r2SCAN meta-GGA run on ordered In0.6Ga0.4N in R3m, No. 160, neutral In vacancy (V(In)) (site 1 of 3), 30-atom cell finished: average outward displacement of the defect's nearest neighbors = 0.115 angstrom, largest displacement magnitude among host-lattice atoms = 0.203 angstrom